A sheet of TaWTe4 (+1% biaxial strain in its plane) was studied in MS2, where its vacuum work function equals 5.08 eV. A two-dimensional (2D) nanosheet of NbTe2 (niobium(IV) telluride) was studied in revPBE, where its vacuum work function equals 4.94 eV. Within rev-vdW-DF2, a two-dimensional (2D) nanosheet of SrSiCS (remark: doubtful) is found to have a vacuum work function of 5.30 eV. Within DFT-PBEsol, a two-dimensional (2D) nanosheet of WSeO6 (remark: doubtful) is found to have a vacuum work function of 8.98 eV. Within DFT-PBEsol, a sheet of Hf2Sn2TeS3Se4 (-1% biaxial strain in its plane) is found to have a vacuum work function of 5.84 eV. Within DFT (LDA), a two-dimensional (2D) nanosheet of FeMnSSe (-2.4% in-plane uniaxial strain perpendicular to the shortest lattice vector) (remark: doubtful) is found to have a vacuum work function of 4.63 eV. A two-dimensional (2D) nanosheet of HfSeTe was studied in DFT (LDA), where its vacuum work function equals 5.12 eV. A sheet of HfSnS2Te2 (+3% uniaxial strain in its plane, at right angles to a shortest lattice vector, other dimensions held) was studied in DFT-PBE (remark: doubtful), where its vacuum work function equals 5.37 eV. A two-dimensional (2D) nanosheet of TaO2 (tantalum(IV) oxide) was studied in DFT-PBE, where its vacuum work function equals 6.83 eV. A two-dimensional (2D) nanosheet of WNbS4 (biaxially strained in plane by +2%) was studied in DFT-PBEsol, where its vacuum work function equals 6.00 eV. A two-dimensional (2D) nanosheet of NbSSe was studied in DFT-r2SCAN (remark: doubtful), where its vacuum work function equals 5.94 eV. Within DFT-PBE, a sheet of TiSnS4 is found to have a vacuum work function of 6.42 eV. Within DFT-PBE, a two-dimensional (2D) nanosheet of ReSeTe (remark: doubtful) is found to have a vacuum work function of 3.47 eV. A two-dimensional (2D) nanosheet of NbVS4 (biaxially strained in plane by +1%) was studied in DFT-PBEsol (remark: doubtful), where its vacuum work function equals 5.96 eV. A two-dimensional (2D) nanosheet of VTiTe4 was studied in DFT-HSE06 (remark: doubtful: this k-mesh is coarse for a metal), where its vacuum work function equals 5.01 eV. A two-dimensional (2D) nanosheet of VTe2 (vanadium(IV) telluride) (+0.75% in-plane uniaxial strain perpendicular to the shortest lattice vector) was studied in DFT-PBE, where its vacuum work function equals 4.58 eV. A sheet of ZrTiSe2Te2 (+3% biaxial strain in its plane) was studied in DFT-PBE, where its vacuum work function equals 4.92 eV. Within DFT-PBEsol, a two-dimensional (2D) nanosheet of ordered ZrS0.5SeTe0.5 (remark: doubtful) is found to have a vacuum work function of 5.12 eV. Within DFT-PBE, a sheet of LaTe3 (+1% biaxial strain in its plane) is found to have a vacuum work function of 5.18 eV. A two-dimensional (2D) nanosheet of MoTiTe4 was studied in DFT-PBEsol, where its vacuum work function equals 4.83 eV. Within DFT-PBE, a two-dimensional (2D) nanosheet of NbSe2 (niobium(IV) selenide) (uniaxial strain of +2% parallel to the shortest primitive vector) is found to have a vacuum work function of 4.91 eV. A two-dimensional (2D) nanosheet of CrVCl6 was studied in DFT-PBE, where its vacuum work function equals 5.81 eV. Within DFT-PBEsol, a two-dimensional (2D) nanosheet of NiOCl (same cell size and shape as CrOCl) is found to have a vacuum work function of 6.06 eV. A two-dimensional (2D) nanosheet of TiWTe4 was studied in DFT-r2SCAN (remark: doubtful), where its vacuum work function equals 4.92 eV.